Calculations on intermetallic Sc4Co2NiGa (R-3m, rhombohedral) with r²SCAN yield a PDOS(EF) of scandium 3d orbitals per eV per atom of Sc of 0.43, a PDOS(EF) of cobalt 3d orbitals per eV per atom of Co of 0.21, a PDOS(EF) of nickel 3d orbitals per eV per atom of Ni of 0.27, a PDOS(EF) of gallium 4s orbitals per eV per atom of Ga of 0.013 and a PDOS(EF) of gallium 4p orbitals per eV per atom of Ga of 0.095.
Calculations on Ca12MgCu5 (Immm) with r²SCAN yield a PDOS(EF) of calcium 3d orbitals per eV per atom of Ca of 0.69 and a PDOS(EF) of copper 3d orbitals per eV per atom of Cu of 0.048.
Calculations on Ca4MnTa3N8 (R-3m) with r²SCAN yield a PDOS(EF) of calcium 3d orbitals per eV per atom of Ca of 0.15, a PDOS(EF) of manganese 3d orbitals per eV per atom of Mn of 0.77, a PDOS(EF) of tantalum 5d orbitals per eV per atom of Ta of 0.41 and a PDOS(EF) of nitrogen 2p orbitals per eV per atom of N of 0.15.
With r²SCAN, we obtain for intermetallic ScTiFe2 (P4/mmm, tetragonal) a PDOS(EF) of scandium 3d orbitals per eV per atom of Sc of 0.54, a PDOS(EF) of titanium 3d orbitals per eV per atom of Ti of 0.61 and a PDOS(EF) of iron 3d orbitals per eV per atom of Fe of 1.06.